Simulation summary

## interstitially O-doped (011) twin boundary in MnP-type NiSi, solute coverage of 1.51 nm⁻²
DFT (r2SCAN) results
Bader charge of the O solute: -1.77 e
expansion normal to the boundary, relative to the clean one: 0.11 Å